{"formula": "amorphous InGaZnO4 of low density (5.24 g/cm³)", "case": "In atom (bonded to 4 O; 3.14 Å from the defect) at an O vacancy holding one H (charge -1; as H on metal; the missing O was bonded to 2 Ga and 1 Zn; nearest metals Ga at 1.4 Å, Ga at 1.4 Å, Zn at 1.9 Å, Ga at 3.8 Å and In at 3.8 Å)", "xc": "HSE06 on r2SCAN geometries", "remark": "such values missed their lab check, which had only other elements; a learned potential made the glass; metals trap two of the electrons, and in HSE06 such forms are almost never as stable as charge +1", "quadrupole coupling C_Q of ¹¹⁵In [MHz]": 238}